CeNiB4 in I4/mmm was studied in PBEsol+SOC, where its density of states within about 0.4 eV of the Fermi energy equals 0.893 states/eV per atom.

The (1 0 0) face of NaLiSeO4 in I-4 (10.5 Å thick film) was studied in r²SCAN, where its calculated Eg (direct) equals 4.664 eV.

A neutral vacant Sn site (next to 5 Sb and 1 Te) in Sn4Sb3Te in Cmmm (32 atoms/cell) was studied in HSE12s, where its density of states within about 0.4 eV of the Fermi energy equals 0.428 states/eV per atom.

In experiments on undoped Si3N4 (amorphous), the band gap is 5.0 eV (298 K). Be substituting for Si in beta-Si3N4 in P63/m (1 in 18) was studied in HSE06, where its calculated largest energy gap near the Fermi level equals 4.340 eV, its total magnetization of the cell equals 2 μ_B and its maximum atom-resolved spin moment equals 0.503 μ_B.